{"compound": "PtCu", "space_group": "P4/mmm, no. 123", "method": "DFT-r2SCAN", "bulk modulus K [GPa]": 215}
{"compound": "MoSi", "space_group": "P4/nmm, no. 129", "method": "DFT-PBEsol", "elastic shear modulus [GPa]": 155, "modulus of elasticity in tension [GPa]": 383}
{"compound": "C4O2N10", "space_group": "P2_1/c, no. 14", "method": "TASK", "calculated difference between the minimum direct gap and the fundamental gap with the TASK functional [eV]": 0.00}
{"compound": "Ca3AlAs3", "space_group": "Pnma", "method": "DFT-r2SCAN", "average volume per atom [A^3/atom]": 25}